DFT results

bct silicon (I4/mmm), pressurized to 6 GPa
functional: GW (G0W0 from r2SCAN)
calculated band gap: 0.61 eV
lab value: Si (α) at ambient pressure: band gap 1.1 eV

Cs2MoF5 (P4/mmm)
functional: r2SCAN
remark: not the ground state
lowest optical phonon at the zone centre (negative if imaginary): 46.51 cm⁻¹

MgAg2SnTe4 (I-42m)
functional: r2SCAN
calculated band gap: 0.40 eV

NaIrS2 (P-3m1)
functional: HSE12
calculated band gap: 2.62 eV

AgRu3Ti4 (Pmmm), using the Ti4Ru3Cu cell parameters
functional: r2SCAN+D3(BJ)-ATM+SOC
density of states within about 0.2 eV of the Fermi level: 0.641 states/eV per atom

Ga4CN2O (I-42m), using the Al4CN2O cell parameters
functional: r2SCAN+D4
calculated smallest direct gap: 2.612 eV

HfW4Se10 (P-3m1)
functional: HSE06
calculated band gap: 0.00 eV

ZnHgBe2Te4 (Cm)
functional: SevenNet-l3i5 (machine-learned potential)
bulk modulus: 44 GPa

YVO4 (yttrium orthovanadate) (P4/nbm)
functional: r2SCANh
calculated smallest direct gap: 3.453 eV
lab value: YVO4 (I41/amd): band gap 3.7 eV (phosphor host, Eu activated)

B7N6P (R3m)
functional: PET-OMat-S (machine-learned potential)
volume: 6.6 Å³ per atom

GeSi2 (P-3m1), pressurized to 1.5 GPa
functional: LDA+SOC
calculated smallest direct gap: 1.098 eV

PbAu (P21/m)
functional: PBEsol
calculated band gap: 0.00 eV

InHf4MgC2 (P-6m2)
functional: r2SCAN
resistivity from phonons at 300 K (in the basal plane): 12.55 μΩ cm
resistivity from phonons at 300 K (along c): 92.61 μΩ cm
electron-phonon coupling constant λ: 0.239
electrons' mean free path at 300 K: 10.28 nm

Pt2Co3Al (P2/m)
functional: PET-OMat-S (machine-learned potential)
remark: without LO-TO splitting
highest zone-center phonon: 354 cm⁻¹

B5N2P2As (R3m)
functional: HSE06
formation energy: -0.12 eV per atom

C4Ge3Si3 (Imm2)
functional: PBEsol
formation energy: 0.43 eV per atom